{"formula": "glassy Ga2O3", "case": "O atom (bonded to 3 Ga at 1.87 to 1.88 Å), defect-free, quenched sample 5", "xc": "LAK on r2SCAN geometries", "remark": "such values missed their lab check; a learned potential made the glass", "¹⁷O quadrupolar coupling constant C_Q [MHz]": 4.55}
{"formula": "gaseous GeCl3(SMe)", "case": "name: trichloro(methanethiolato)germane", "xc": "binary-encounter-Bethe (BEB) theory on Hartree-Fock orbitals with an ωB97M-V threshold", "remark": "this method missed its lab check", "peak total electron-impact ionisation cross-section [Å²]": 17.7}
{"formula": "alpha-aluminum(III) oxide", "sg": "#167", "case": "Ir_i, charge 0, spin 1/2, about C1 symmetry, nucleus: Al with 4 O at 1.76 to 2.01 Å and 1 Ir at 2.18 Å, 2.18 Å from the atom with the most spin", "xc": "HSE06", "remark": "this charge is never the stable one; the isotropic part lacks core polarization", "²⁷Al isotropic hyperfine coupling constant [MHz]": -56.4, "b(²⁷Al) = (A_∥ − A_iso)/2 [MHz]": -0.81}
{"formula": "a Ga vacancy near the interface of pseudomorphic Al0.25Ga0.75N on GaN(0001)", "case": "6.1 Å into the Al0.25Ga0.75N from interface 2, the N face, (000-1), of GaN against Al0.25Ga0.75N, at a site bonded to 4 N", "xc": "r²SCAN", "remark": "one site in one model; shallow levels aren't counted", "stable charge state at the VBM of GaN [e]": 0.00, "stable defect charge state at E_F = E_C of GaN [e]": -3}
{"formula": "otherwise H-covered 3C-SiC(001)-2×1", "case": "reaction CH3* + H* → CH4(g) (recombinative desorption) at the two atoms of one dimer (Si-CH3 and Si-H), 1.52 nm² cell", "xc": "transition-state theory on rev-vdW-DF2//r2SCAN+rVV10", "remark": "r2SCAN+rVV10 missed its lab check on barriers; a higher saddle may lie on the way; other bonds change too", "lg(k/s⁻¹) at 1100 °C": 1.9, "lg(k/s⁻¹) at 1350 °C": 3.8, "lg(k/s⁻¹) at 1600 °C": 5.2}
{"formula": "bare La2O3(0001) in its hexagonal polymorph", "case": "ordered monolayer of the amine C10H6F17N (R-NH2 → RNH2*, R = 1H,1H,2H,2H-perfluorodecyl), 2.49 molecules per nm², 1 per cell", "xc": "BEEF-vdW on rev-vdW-DF2 geometries", "remark": "not checked against measurements", "per-molecule reaction energy ΔE_r (from the uncoated surface and gaseous reactant, ΔE_r < 0 favorable) [eV]": -1.28}
{"formula": "bare AlN(10-10) surface", "case": "ordered monolayer of the thiol C12H23F3S (R-SH → RS* + H*, R = 12,12,12-trifluorododecyl, H* on a surface anion)", "xc": "optB88-vdW on rev-vdW-DF2 geometries", "remark": "this kind of calculation missed its lab check", "grafting density giving the lowest per-molecule energy (of 2.59, 3.24 and 4.32) [molecules/nm²]": 3.24}
{"formula": "AlCl3* → AlCl2* + Cl* on a CoAl(110) slab (Al/Co-terminated) with a preadsorbed Cl coverage of 6.6 nm⁻²", "case": "0.91 nm² cell", "xc": "r2SCAN+rVV10//rev-vdW-DF2", "remark": "the same calculation in rev-vdW-DF2 missed its lab check on clean surfaces' barriers; the saddle has no imaginary mode on a rigid slab; the energy of spin polarization is rev-vdW-DF2's; the layer rearranges into a higher form than its reference, and a lower one may exist; any barrier to entering the layer is left out; the slab's lower magnetic state isn't used", "transition-state energy relative to the gas-phase reactant [eV]": -0.24}
{"formula": "amorphous Si2N2O with 1.7 NH2, 3.4 OH and 3.4 NH per nm²", "case": "recoil ejection of H from the surface, kick along the outward normal to the H atom, which has 1 H-N bond to the surface and is outermost, 1.18 nm² cell at 0 K", "xc": "r²SCAN", "remark": "a learned potential made the glass", "pre-kick H-N surface-attachment bond length [Å]": 1.01, "Bader charge on the kicked H atom before the kick [e]": 0.42, "avg. Bader charge (bonded N neighbors, pre-kick) [e]": -1.63}
{"formula": "α-quartz GeO2", "sg": "P3121", "case": "Y on Ge's site next to Y on Ge's site, charge -1, spin 1/2, about C1 symmetry, nucleus: O with 2 Ge at 1.74 to 1.75 Å, 2.65 Å from the atom with the most spin", "xc": "DD-PBE0 on HSE06 geometries", "remark": "this charge is never the stable one", "Fermi contact hyperfine coupling a_iso of ¹⁷O [MHz]": -2.49, "¹⁷O dipolar hyperfine coupling T (A∥ = a_iso + 2T) [MHz]": -5.58, "C_Q(¹⁷O) [MHz]": -7.74, "site spin magnetisation (Voronoi-cell integration) [electrons]": 0.027}
{"formula": "antiferrodistortive strontium titanium trioxide", "case": "Cr_Ti, charge 0, spin 1, about C1 symmetry", "xc": "DD-PBE0 on HSE06 geometries", "remark": "some of the distortion may be the host's own", "total spin-up minus spin-down population of the Cr atoms [electrons]": 1.90, "total spin-up minus spin-down population of the O atoms [electrons]": 0.06, "total spin-up minus spin-down population of the Sr atoms [electrons]": 0.01, "total spin-up minus spin-down population of the Ti atoms [electrons]": 0.03}
{"formula": "the gas-phase protolysis MoI4 + H2O2 → Mo(OOH)I3 + HI", "xc": "ωB97X-D3(BJ)", "first reactant's reacting Mo–I bond length [Å]": 2.53, "MBO(Mo–I) for the reacting bond in the first reactant": 1.28, "first reactant's Hirshfeld charge on molybdenum [e]": 0.34, "R_H–O (reacting bond in reactant 2) [Å]": 0.97, "H–O Mayer bond order in the second reactant (reacting bond)": 0.98}